Simulation summary

beta-Si3N4, P replacing N (P_N), charge +1, spin 1/2, on the N site with 3 Si at a mean 1.73 Å, about C3h symmetry, nucleus: N with 3 Si at 1.73 Å, 5.77 Å from the atom with the most spin, mean of 2 alike
functional: HSE06
remark: this charge is never the stable one
isotropic part of the nitrogen-14 hyperfine tensor: 0.52 MHz
nitrogen-14 anisotropic hyperfine parameter (A∥ − a)/2: 0.33 MHz
CQ(¹⁴N): -2.22 MHz
quadrupole asymmetry parameter: 0.00
N↑ − N↓ in the atom's Voronoi cell: 0.006 electrons
atomic p spin population ρp (PAW sphere): 0.004 electrons

wurtzite GaN (space group P63mc), vacancy-F pair (V_Ga–F_N), charge +2, spin 3/2, about Cs symmetry, nucleus: N with 3 Ga at 1.93 to 1.94 Å, with the most spin, mean of 3 alike
functional: DD-PBE0 on HSE06 geometries
remark: a state with opposed spins is lower; the ground state is unsure
isotropic part of the nitrogen-14 hyperfine tensor: 10.2 MHz
nitrogen-14 anisotropic hyperfine parameter (A∥ − a)/2: 12.9 MHz
CQ(¹⁴N): 4.40 MHz
N↑ − N↓ in the atom's Voronoi cell: 0.861 electrons

Si2N2O (space group Cmc21), Fe replacing Si (Fe_Si), charge 0, spin 2, about C1 symmetry, nucleus: N with 2 Si at 1.70 Å and 1 Fe at 1.88 Å, 1.88 Å from the atom with the most spin
functional: DD-PBE0 on HSE06 geometries
isotropic part of the nitrogen-14 hyperfine tensor: 8.56 MHz
nitrogen-14 anisotropic hyperfine parameter (A∥ − a)/2: -1.21 MHz
CQ(¹⁴N): -1.56 MHz
N↑ − N↓ in the atom's Voronoi cell: 0.177 electrons

w-AlN, vacancy-O pair (V_N–O_N), charge +1, spin 1/2, about Cs symmetry, nucleus: N with 4 Al at 1.88 to 1.89 Å, 4.75 Å from the atom with the most spin, mean of 2 alike
functional: r2SCAN on HSE06 geometries
remark: in a test radical the isotropic part was over 25% off the all-electron value
isotropic part of the nitrogen-14 hyperfine tensor: 13.7 MHz
nitrogen-14 anisotropic hyperfine parameter (A∥ − a)/2: 1.59 MHz